DFT results

We ran SevenNet-l3i5 (machine-learned potential) on ordered Hf₀.₂Zr₀.₈O₂ (#87) ((100) in-plane biaxial strain of +1%) and found that its strain-induced change in total energy is 3.116 meV/atom and its average in-plane stress (tensile positive) is 4.427 GPa.
We ran DFT-PBEsol on ordered In₀.₅Ga₀.₅As₀.₇₅Sb₀.₂₅ (#160) (-0.75% uniaxial strain parallel to [0001]) and found that its strain-induced change in total energy is 0.575 meV/atom and its σ_uniaxial (tensile > 0) is -0.788 GPa.
We ran PET-OMAD-S (machine-learned potential) on Nb₂CN (#123) ((001) in-plane biaxial strain of -1%) and found that its strain-induced change in total energy is 5.076 meV/atom and its average in-plane stress (tensile positive) is -7.763 GPa.
We ran DFT-PBE on the zinc tin oxide ZnSnO₂ (#6) ((001) in-plane biaxial strain of +1.5%) and found that its strain-induced change in total energy is 1.524 meV/atom and its average in-plane stress (tensile positive) is 1.145 GPa.